DFT results

We ran r2SCAN shifted to the HSE06 gap on Cu2 Hf1 S1 Te2 (space group C2/m, monoclinic) and found that its onset of direct absorption at 10 per μm is 1.62 eV.

We ran r2SCAN+rVV10 shifted to the HSE06 gap on Rb1 S1 Se3 (space group P-1, triclinic) and found that its onset of direct absorption at 10 per μm is 1.13 eV.

When Cs2 Rh1 S4 V1 (space group Fddd, orthorhombic) is calculated with r2SCAN+rVV10 shifted to the HSE06 gap, the onset of direct absorption at 10 per μm is 2.81 eV and the direct absorption at 589 nm is 1.9 per μm.

We ran r2SCAN+rVV10 shifted to the HSE06 gap on C6H4CdN4S2 (space group P21/m, monoclinic) and found that its onset of direct absorption at 10 per μm is 4.22 eV.

When Am1 K4 O4 (space group C2/m, monoclinic) is calculated with r2SCAN shifted to the HSE06 gap, the onset of direct absorption at 10 per μm is 2.80 eV.

When As4 Ba3 O1 (space group P21/c, monoclinic) is calculated with r2SCAN+rVV10 shifted to the HSE06 gap, the onset of direct absorption at 10 per μm is 1.92 eV.

When KCuAsCl6 (space group C2) is calculated with r2SCAN+rVV10 shifted to the HSE06 gap, the onset of direct absorption at 10 per μm is 4.83 eV.

When C6H6N2OS2 (space group P21, monoclinic) is calculated with r2SCAN+rVV10 shifted to the HSE06 gap, the onset of direct absorption at 10 per μm is 3.55 eV.

We ran r2SCAN+rVV10 shifted to the HSE06 gap on La3ONTe2 (space group Pnma) and found that its onset of direct absorption at 10 per μm is 2.84 eV.

We ran r2SCAN+rVV10 shifted to the HSE06 gap on C12H13NO3 (space group P21, monoclinic) and found that its onset of direct absorption at 10 per μm is 5.65 eV.

We ran r2SCAN+rVV10 shifted to the HSE06 gap on Cs1 Sb1 (space group P212121, orthorhombic) and found that its onset of direct absorption at 10 per μm is 1.94 eV.

When C14H8Cu2N6O (space group C2/c, monoclinic) is calculated with r2SCAN+rVV10 shifted to the HSE06 gap, the onset of direct absorption at 10 per μm is 3.62 eV.